First-principles data

WFe5 (space group F-43m) by r2SCAN → volume magnetization μ0M 1.80 T, spin polarization at the Fermi level -39 %
CeS4Cl4 (space group P-1) by r2SCAN+rVV10 → volume magnetization μ0M 0.023 T, spin polarization at the Fermi level 67 %
Na3Ce3ThS8 (space group R-3m) by r2SCAN+rVV10 → volume magnetization μ0M 0.030 T
Fr2NaPuCl6 (space group Fm-3m) by r2SCAN+U → volume magnetization μ0M 0.18 T
MgNiSnO(PO4)2 (space group Pnma) by r2SCAN+U → volume magnetization μ0M 0.14 T
Cs3IrF7 (space group P4/mbm) by r2SCAN → volume magnetization μ0M 0.052 T
SrAg2MnS4 (space group I-42m) by r2SCAN → volume magnetization μ0M 0.22 T, spin polarization at the Fermi level 60 %
TiVRhIn (space group F-43m) by r2SCAN → volume magnetization μ0M 0.55 T